DFT results

Ba₅Sb₂ (#15) / r2SCAN+rVV10 shifted to the HSE06 gap / calculated absorption onset relative to the band gap: 0.04 eV / absorption threshold for vertical transitions at α = 10 μm⁻¹: 0.59 eV / direct optical absorption coefficient α at λ = 589 nm: 26 per μm / theoretical maximum power conversion efficiency of a 0.5 μm thick solar cell from direct absorption: 0.8 %